{"compound": "bromine transfer to the surface (NbBr5* → NbBr4* + Br*) on Si-terminated NbSi2(10-12) with an initial Si adatom density of 13.7 nm⁻²", "system": "1.53 nm² cell", "method": "r²SCAN+rVV10//rev-vdW-DF2", "remark": "the same calculation in rev-vdW-DF2 missed its lab check on clean surfaces' barriers; the surface itself rearranges; the layer has a lower arrangement that the search missed; the barrier may be too high, as the path starts above the reactants' lowest state", "ETS − EIS, with the adsorbed reactant as initial state [eV]": 0.65}
{"compound": "the reaction OH* → H* + O* on Ni-terminated δ-Ni2Si(100) (axes b < a < c) precovered with 13.4 Si per nm²", "system": "1.05 nm² cell", "method": "rev-vdW-DF2", "remark": "this method missed its lab check on clean surfaces' barriers; the surface itself rearranges; the barrier may be too high, as the path starts above the reactants' lowest state", "ETS − EIS, with the adsorbed reactant as initial state [eV]": 0.98, "reverse activation energy relative to the separately adsorbed products [eV]": 1.69}
{"compound": "AlH(CH3)F* → AlH(CH3)* + F* on Al/Ru-terminated RuAl(110)", "method": "rev-vdW-DF2", "remark": "this method missed its lab check; the top lies below the separated reactants or products", "ETS − EIS, with the adsorbed reactant as initial state [eV]": 0.44, "apparent activation energy relative to the gas-phase reactant [eV]": -2.34}
{"compound": "reaction AlH3(N(CH3)3)* → AlH2(N(CH3)3)* + H* on Al/Ni-terminated NiAl(110) precovered with 3.0 Me-amd per nm²", "system": "1.64 nm² cell, Me-amd: N,N'-dimethylacetamidinate", "method": "RPBE//rev-vdW-DF2", "remark": "getting through the layer probably has a higher barrier; the reactant is unbound in this method, so this means little", "ETS − EIS, with the adsorbed reactant as initial state [eV]": 2.35}
{"compound": "reaction SiHCl3* → SiCl3* + H* on Si-terminated IrSi(011) (axes b < a < c) precovered with 2.5 CH2CHCH2 per nm²", "system": "1.57 nm² cell", "method": "optB88-vdW//rev-vdW-DF2", "remark": "the same calculation in rev-vdW-DF2 missed its lab check on clean surfaces' barriers; the saddle has no imaginary mode on a rigid slab", "ETS − EIS, with the adsorbed reactant as initial state [eV]": 0.85, "apparent activation energy relative to the gas-phase reactant [eV]": 0.33, "ΔETS relative to the clean surface (gas-phase reference for both) [eV]": 0.79}
{"compound": "reaction Rh(CH2CHCHCH2)(Cp)* → Rh(CH2CHCHCH2)* + (Cp)* on Rh(111) precovered with 7.6 CO per nm²", "system": "1.57 nm² cell", "method": "rev-vdW-DF2", "remark": "this method missed its lab check on clean surfaces' barriers; an adsorbate's ring lies on the surface, and has nearly left its metal", "ETS − EIS, with the adsorbed reactant as initial state [eV]": 0.12}
{"compound": "chlorine transfer to the surface (Si2Cl6* → SiCl2SiCl3* + Cl*) on Si-terminated TaSi2(10-12) with an initial Si adatom density of 11.8 nm⁻²", "system": "1.53 nm² cell", "method": "r²SCAN+rVV10//rev-vdW-DF2", "remark": "the same calculation in rev-vdW-DF2 missed its lab check on clean surfaces' barriers", "ETS − EIS, with the adsorbed reactant as initial state [eV]": 0.77, "apparent activation energy relative to the gas-phase reactant [eV]": 0.10, "ΔETS relative to the clean surface (gas-phase reference for both) [eV]": 0.23}
{"compound": "CH2NH(ads) → CHNH(ads) + H(ads) on Al/Cu-terminated η2-CuAl(001) in the b < c < a axis setting", "method": "RPBE//rev-vdW-DF2", "ETS − EIS, with the adsorbed reactant as initial state [eV]": 0.69, "apparent activation energy relative to the gas-phase reactant [eV]": -0.81}
{"compound": "reaction Al(N(CH3)3)* → Al* + N(CH3)3* on Al/Cu-terminated θ-CuAl2(101)", "method": "RPBE//rev-vdW-DF2", "ETS − EIS, with the adsorbed reactant as initial state [eV]": 0.61}
{"compound": "the reaction CN* → C* + N* on Sc/Si-terminated ScSi(010) (axes c < a < b)", "method": "RPBE//rev-vdW-DF2", "ETS − EIS, with the adsorbed reactant as initial state [eV]": 2.25}
{"compound": "the reaction AlH3(N(CH3)3)* → AlH2(N(CH3)3)* + H* on Al/Sc-terminated Al3Sc(111) precovered with 3.4 N(CH3)2 per nm²", "system": "1.16 nm² cell", "method": "r²SCAN+rVV10//rev-vdW-DF2", "remark": "the same calculation in rev-vdW-DF2 missed its lab check on clean surfaces' barriers; the layer rearranges into a higher form than its reference, and a lower one may exist; an adsorbed state may be short-lived", "ETS − EIS, with the adsorbed reactant as initial state [eV]": 0.09}
{"compound": "reaction chd* → cyclo[CH2CHCHCHCHCH]* + H* on Ru(0001) precovered with 7.9 CO per nm²", "system": "1.02 nm² cell, chd: 1,3-cyclohexadiene", "method": "r²SCAN+rVV10//rev-vdW-DF2", "remark": "the same calculation in rev-vdW-DF2 missed its lab check on clean surfaces' barriers", "ETS − EIS, with the adsorbed reactant as initial state [eV]": 0.04, "ΔETS relative to the clean surface (gas-phase reference for both) [eV]": 0.80}
{"compound": "the reaction SiClF* → SiCl* + F* on Mo/Si-terminated tetragonal MoSi2(110)", "method": "r²SCAN+rVV10//rev-vdW-DF2", "remark": "the same calculation in rev-vdW-DF2 missed its lab check", "ETS − EIS, with the adsorbed reactant as initial state [eV]": 0.97}
{"compound": "SiF2I* → SiFI* + F* on Si/Ti-terminated Ti5Si3(0001)", "method": "RPBE//rev-vdW-DF2", "remark": "the program warned about an electronic state; the barrier may be too low, as DFT didn't follow the whole path", "ETS − EIS, with the adsorbed reactant as initial state [eV]": 0.47}
{"compound": "dissociation of adsorbed WO2Cl2 into WOCl2* and O* on Si-terminated WSi2(112) (tetragonal phase) bearing 4.8 CH3 per nm²", "system": "1.24 nm² cell", "method": "r²SCAN+rVV10//rev-vdW-DF2", "remark": "the same calculation in rev-vdW-DF2 missed its lab check on clean surfaces' barriers; the surface itself rearranges; the layer rearranges into a higher form than its reference, and a lower one may exist; the saddle has no imaginary mode on a rigid slab", "ETS − EIS, with the adsorbed reactant as initial state [eV]": 0.27}
{"compound": "the reaction Ir(hfac)(CO)2* → Ir(hfac)(CO)* + CO* on Ir(111) precovered with 5.6 CO per nm²", "system": "1.61 nm² cell, hfac: hexafluoroacetylacetonate", "method": "rev-vdW-DF2", "remark": "this method missed its lab check on clean surfaces' barriers", "ETS − EIS, with the adsorbed reactant as initial state [eV]": 0.21, "apparent activation energy relative to the gas-phase reactant [eV]": -1.31, "ΔETS relative to the clean surface (gas-phase reference for both) [eV]": 1.22}
{"compound": "surface Al–N(CH3)2 bond scission, Al(N(CH3)2)3Cl* → Al(N(CH3)2)2Cl* + N(CH3)2*, on the Al-terminated (110) surface of D023 ZrAl3", "method": "optB88-vdW//rev-vdW-DF2", "remark": "the same calculation in rev-vdW-DF2 missed its lab check", "ETS − EIS, with the adsorbed reactant as initial state [eV]": 0.38}
{"compound": "reaction Hf(CH3O)(MeCp)2(CH3)* → Hf(CH3O)(MeCp)(CH3)* + (MeCp)* on Si-terminated HfSi(210) (axes b < c < a)", "method": "optB88-vdW//rev-vdW-DF2", "remark": "the same calculation in rev-vdW-DF2 missed its lab check; DFT didn't follow the whole path", "ETS − EIS, with the adsorbed reactant as initial state [eV]": 0.94, "apparent activation energy relative to the gas-phase reactant [eV]": -1.10}
{"compound": "the reaction HCOOH* → COOH* + H* on Mo(110) precovered with 2.7 N(CH3)2 per nm²", "system": "1.12 nm² cell", "method": "RPBE//rev-vdW-DF2", "ETS − EIS, with the adsorbed reactant as initial state [eV]": 0.21, "reverse activation energy relative to the separately adsorbed products [eV]": 1.07, "ΔETS relative to the clean surface (gas-phase reference for both) [eV]": 0.16}
{"compound": "the reaction Al(CH3)2Cl* → Al(CH3)2* + Cl* on Al/Rh-terminated RhAl(110) precovered with 7.9 CH3 per nm²", "system": "1.01 nm² cell", "method": "optB88-vdW//rev-vdW-DF2", "remark": "the same calculation in rev-vdW-DF2 missed its lab check on clean surfaces' barriers; the saddle has no imaginary mode on a rigid slab; the layer rearranges into a higher form than its reference, and a lower one may exist", "ETS − EIS, with the adsorbed reactant as initial state [eV]": 2.31, "apparent activation energy relative to the gas-phase reactant [eV]": 1.60}
{"compound": "SiH3N(CH3)2* → SiH2N(CH3)2* + H* on Ni/Si-terminated NiSi(111) with 0.6 iPr-dad per nm²", "system": "1.54 nm² cell, iPr-dad: 1,4-diisopropyl-1,4-diazabutadiene", "method": "r²SCAN+rVV10//rev-vdW-DF2", "remark": "the same calculation in rev-vdW-DF2 missed its lab check on clean surfaces' barriers; an adsorbed state may be short-lived", "ETS − EIS, with the adsorbed reactant as initial state [eV]": 0.05}
{"compound": "decomposition of adsorbed CCHCHC(O)CCHCHC to adsorbed CCHCHCO and adsorbed CCHCHC on the Pt(111) surface", "method": "r²SCAN+rVV10//rev-vdW-DF2", "remark": "the same calculation in rev-vdW-DF2 missed its lab check", "ETS − EIS, with the adsorbed reactant as initial state [eV]": 0.86}
{"compound": "dissociation step Mo(NH3)(PF3)3(ad) → Mo(PF3)3(ad) + NH3(ad) on β-Mo2N(001) with mixed Mo/N termination", "method": "r²SCAN+rVV10//rev-vdW-DF2", "remark": "the same calculation in rev-vdW-DF2 missed its lab check; the top lies below the separated reactants or products", "ETS − EIS, with the adsorbed reactant as initial state [eV]": -0.02}
{"compound": "reaction PtCl2(CO)2* → PtCl2(CO)* + CO* on Si-terminated PtSi(011) (axes b < a < c) precovered with 17.7 Pt per nm²", "system": "1.58 nm² cell", "method": "optB88-vdW//rev-vdW-DF2", "remark": "the same calculation in rev-vdW-DF2 missed its lab check on clean surfaces' barriers; the surface itself rearranges; an adsorbed state may be short-lived", "ETS − EIS, with the adsorbed reactant as initial state [eV]": 0.01}
{"compound": "the reaction Al(EtCp)I2* → Al(EtCp)I* + I* on Al-terminated Ni2Al3(10-11)", "method": "rev-vdW-DF2", "remark": "this method missed its lab check; an adsorbate's ring lies on the surface, and has nearly left its metal", "ETS − EIS, with the adsorbed reactant as initial state [eV]": 0.03}
{"compound": "dissociation of adsorbed CH2C(O)CHCCH into adsorbed CH2CCHCCH and O on Al/Ir-terminated IrAl(110) with 11.7 preadsorbed Al atoms per nm²", "system": "1.02 nm² cell", "method": "RPBE//rev-vdW-DF2", "remark": "the surface itself rearranges", "ETS − EIS, with the adsorbed reactant as initial state [eV]": 1.33}
{"compound": "CHCHCCC* dissociation into C2H2* and CCC* on the Co/Si-terminated CoSi2(110) surface", "method": "r²SCAN+rVV10//rev-vdW-DF2", "remark": "the same calculation in rev-vdW-DF2 missed its lab check; a much lower path may exist", "ETS − EIS, with the adsorbed reactant as initial state [eV]": 2.15}
{"compound": "reaction Ti(CH3)Cl3* → Ti(CH2)Cl3* + H* on Al-terminated γ-TiAl(110) precovered with 8.8 Cl per nm²", "system": "1.37 nm² cell", "method": "RPBE//rev-vdW-DF2", "remark": "the surface itself rearranges; the layer rearranges into a lower form than its reference; an adsorbed state may be short-lived; the layer has a lower arrangement that the search missed; counts from the reactant's rearranged layer; the search may have missed a lower arrangement of the layer; may include a further rebuilding of the surface; the layer is metastable; the reactant is unbound in this method, so this means little", "ETS − EIS, with the adsorbed reactant as initial state [eV]": 2.01}
{"compound": "the reaction SiHBr2* → SiHBr* + Br* on W(110)", "method": "optB88-vdW//rev-vdW-DF2", "remark": "the same calculation in rev-vdW-DF2 missed its lab check", "ETS − EIS, with the adsorbed reactant as initial state [eV]": 0.00}
{"compound": "Ta(N(CH3)2)4(NH3)* → Ta(N(CH3)2)3(NH3)* + N(CH3)2* over N-terminated ε-TaN(10-11)", "method": "rev-vdW-DF2", "remark": "this method missed its lab check", "ETS − EIS, with the adsorbed reactant as initial state [eV]": 0.35}
{"compound": "Hf(NH3)I4* → Hf(NH3)I3* + I* on Hf/N-terminated HfN(100)", "method": "optB88-vdW//rev-vdW-DF2", "remark": "the same calculation in rev-vdW-DF2 missed its lab check", "ETS − EIS, with the adsorbed reactant as initial state [eV]": 0.45}
{"compound": "reaction Zr(CH3)2Cp2* → Zr(CH3)Cp2* + CH3* on Si-terminated ZrSi2(021) (axes c < a < b)", "method": "optB88-vdW//rev-vdW-DF2", "remark": "the same calculation in rev-vdW-DF2 missed its lab check; the saddle is mainly another motion than the bond's breaking", "ETS − EIS, with the adsorbed reactant as initial state [eV]": 0.64, "apparent activation energy relative to the gas-phase reactant [eV]": -0.64}